Calculated properties

formula, symmetry, method, remark, average volume per atom [Å³ per atom]
Mn3PdNi4, "Pmm2, orthorhombic", PET-OMat-S (machine-learned potential), not the ground state, 12